SCAN+rVV10 predicts that ScZn2SbSO5 (space group P1) has a direction-averaged hole mass m_h (harmonic mean) of 1.291 m_0.
MACE-MPA-0 (machine-learned potential) predicts that LaAg2Al2 (space group I4/mmm) (+3% uniaxial strain along [110]) has a wavenumber of the lowest-lying optical phonon at the Brillouin zone centre (negative if imaginary) of 49.62 cm-1.
LDA predicts that MoGe (space group P2_13) has a formation energy from the elements of -0.19 eV atom⁻¹.
rev-vdW-DF2 gives LiNbOsPb (space group F-43m) a cell volume per atom of 17.0 Å³/atom.
r2SCAN+rVV10 gives Pd7Cu (space group Fm-3m) a calculated band gap of 0.00 eV.
PBEsol gives RbPdO6Br (space group P312) (remark: without LO-TO splitting) a maximum zone-center phonon frequency (no LO-TO splitting) of 651 cm-1.
r²SCAN gives Si2O3 (space group P2_1/c) a wavenumber of the lowest-lying optical phonon at the Brillouin zone centre (negative if imaginary) of -99.88 cm-1.
HSE12s gives Mg5Y (space group Cmmm) a cell volume per atom of 24.7 Å³/atom.
r2SCAN+D3(BJ) gives YTiBr2Cl4 (space group P1) a formation energy from the elements of -2.20 eV atom⁻¹.
PBEsol predicts that BaV2PdO8 (space group P-3) has a calculated minimum direct band gap of 1.900 eV.
HSE06 gives Sc2O (space group P-3m1) (remark: without LO-TO splitting) a maximum zone-center phonon frequency (no LO-TO splitting) of 401 cm-1.
PBEsol predicts that Ti4SiC2As (space group P-6m2) (remark: without LO-TO splitting) has a maximum zone-center phonon frequency (no LO-TO splitting) of 628 cm-1.
LDA predicts that BaMgPdCd (space group R3m) (remark: without LO-TO splitting) has a maximum zone-center phonon frequency (no LO-TO splitting) of 269 cm-1.
HSE06 predicts that Ag2Na3H5 (space group C2/m) (on the lattice of K2Na3H5) has a calculated band gap of 2.24 eV.
PBEsol predicts that ZrTiNbAu (space group P4mm) has a bulk modulus B of 146 GPa.
PBEsol predicts that NbMo2 (space group Cmcm) has a wavenumber of the lowest-lying optical phonon at the Brillouin zone centre (negative if imaginary) of 143.4 cm-1.